Computed values

crystal; symmetry; functional; remark; result
RbCu₂AuS₂ (rubidium copper gold sulfide); C2/m; r2SCAN+rVV10; -; "electron DOS effective mass 0.51 m_e; effective density of states for electrons at T = 300 K 9.2e+18 per cm³; energy difference between the first and second conduction bands 0.97 eV; hole effective mass 0.65 m_e; hole density-of-states effective mass 0.71 m_e; effective density of states at the valence band edge at 300 K 1.5e+19 per cm³"
LiCr₅S₈ (lithium chromium sulfide); Cm; r²SCAN; -; "minimum chromium–sulfur bond distance d_min 2.34 angstrom; minimum lithium–sulfur bond distance d_min 2.54 angstrom"
NaTiF₄ (sodium titanium fluoride); Pbcn; r2SCAN+U; -; "stiffness matrix element C11 70.7 GPa; stiffness matrix element C12 56.5 GPa; stiffness matrix element C13 39.1 GPa; stiffness matrix element C22 91.0 GPa; stiffness matrix element C23 28.8 GPa; stiffness matrix element C33 75.1 GPa"
DyMn4Al8; I4/mmm; r²SCAN; -; "elastic shear modulus 83.4 GPa; Young modulus 194 GPa; Poisson ratio 0.16; ρ 4.95 g/cm3; bulk modulus −V(∂P/∂V) 96.4 GPa; universal elastic anisotropy index 0.10"
Co₄Si (cobalt silicide); I4/m; r²SCAN; -; heat of formation -0.1 eV atom⁻¹
Ba2IrAgC; P4/mmm; r²SCAN; -; "lightness (L*) 74; a* 2; color parameter b* 6; colour coordinate C* (CIELAB) 7"
NdYbSe3; Cmcm; r2SCAN+rVV10; 4f levels left out; calculated electronic band gap 0.0 eV
Na2Cd(SO4)2·2H2O; P21/c; r²SCAN; -; energy spacing of the two uppermost valence bands 0.00 eV